Computed values

formula	symmetry	case	functional	remark	isotropic ⁶⁹Ga hyperfine coupling a [MHz]	axial ⁶⁹Ga hyperfine coupling b (A∥ = a + 2b) [MHz]
zinc-blende GaAs	F-43m	interstitial Ta, charge +2, spin 3/2, about Td symmetry, nucleus: Ga with 4 As at 2.44 to 2.48 Å, 4.72 Å from the atom with the most spin, mean of 12 alike	r²SCAN on HSE06 geometries	the isotropic part lacks core polarization; in a test radical the isotropic part was over 25% off the all-electron value	9.42	0.56
hexagonal GaN	-	Sc–vacancy complex (Sc_{Ga}–v_{Ga}), charge 0, spin 3/2, about Cs symmetry, nucleus: Ga with 4 N at 1.92 to 1.95 Å, 1.92 Å from the atom with the most spin, mean of 2 alike	DD-PBE0 on HSE06 geometries	the isotropic part lacks core polarization	-32.3	-0.36
beta-Ga2O3	C2/m	Mg on Ga's site next to Zn on Ga's site, charge 0, spin 1, on the Ga site with 4 O at a mean 1.84 Å and the Ga site with 6 O at a mean 2.00 Å, about C1 symmetry, nucleus: Ga with 4 O at 1.81 to 1.90 Å, 4.81 Å from the atom with the most spin	hybrid DFT (HSE06)	the ground state is unsure; the isotropic part lacks core polarization	-33.7	-0.47
zincblende GaP	-	substitutional Pt on the Ga site (Pt_{Ga}), charge +1, spin 1, about Cs symmetry, nucleus: Ga with 4 P at 2.35 to 2.38 Å, 3.9 Å from the atom with the most spin	hybrid DFT (HSE06)	the ground state is unsure; the isotropic part lacks core polarization	30.7	3.92